Calculated properties

calcium zinc oxysulfide (CaZnOS) (P6_3mc) was studied in HSE06 hybrid DFT, where its lattice contribution to the thermal conductivity at 300 K, maximum over all directions (Boltzmann transport, HSE06) equals 7.20 W/m·K and its HSE06 isotope effect P = κ_pure/κ_nat − 1 on the lattice thermal conductivity at 300 K equals 2.0 %.